First-principles data

| crystal | symmetry | system | method | remark | isotropic ⁶⁹Ga hyperfine coupling a [MHz] | axial ⁶⁹Ga hyperfine coupling b (A∥ = a + 2b) [MHz] |
|---|---|---|---|---|---|---|
| wurtzite GaN | P63mc | As on N's site next to Sc on Ga's site, charge +2, spin 1, about Cs symmetry, nucleus: Ga with 4 N at 1.95 to 1.96 Å, 3.51 Å from the atom with the most spin | HSE | the isotropic part lacks core polarization | -13.5 | -0.38 |
| zincblende GaAs | F-43m, no. 216 | O_{As}-Se_{As} complex, charge +1, spin 1/2, about Cs symmetry, nucleus: Ga with 4 As at 2.44 to 2.46 Å, 4.09 Å from the atom with the most spin, mean of 2 alike | r²SCAN on HSE06 geometries | this charge is never the stable one; the isotropic part lacks core polarization; in a test radical the isotropic part was over 25% off the all-electron value | 89.1 | 6.77 |
| β-Ga2O3 | C2/m | Ge on Ga's site next to Ti on Ga's site, charge +1, spin 1/2, on the Ga site with 4 O at a mean 1.84 Å and the Ga site with 6 O at a mean 2.00 Å, about C1 symmetry, nucleus: Ga with 4 O at 1.82 to 1.88 Å, 3.32 Å from the atom with the most spin | HSE | rough, as it's sensitive to the k-mesh; the isotropic part lacks core polarization | 44.4 | 1.32 |